With r2SCAN, we obtain for InZnMg6 (P-6m2) a width of hyperbolic range of 0.00 eV and a mean interband ε2 from 800 to 2500 nm of 76.